DFT results

RbAlBrCl₅ (space group P1, No. 1) by DFT-HSE06 -> calculated VBM–CBM gap 4.03 eV
LaCuSb (space group P-6m2), on the lattice of LaPtSb by DFT-HSE06 -> calculated VBM–CBM gap 0.00 eV
Sc₃Al₂N₅ (space group C2/m, No. 12) by GW (G0W0 from r²SCAN) -> calculated VBM–CBM gap 1.75 eV
VAu₄ (space group I4/mmm, No. 139), +1.5% biaxial strain parallel to (001) by optB88-vdW -> calculated VBM–CBM gap 0.00 eV
Ba₂Zn₂AsSbF₂ (space group P4mm, No. 99) by r²SCAN+rVV10 (remark: doubtful: the gap is so narrow that the bands may be crossed or inverted) -> calculated VBM–CBM gap 0.10 eV
RhAg (space group Pm3̄m, No. 221) by DFT-PBEsol -> calculated VBM–CBM gap 0.00 eV
GaAl₂As₂Sb (space group Imm2, No. 44), +1.2% biaxial strain parallel to (010) by ωB97X -> calculated VBM–CBM gap 5.88 eV
Sr₄BiTe₂Br (space group I4/mmm, No. 139) by DFT-HSE06 -> calculated VBM–CBM gap 1.65 eV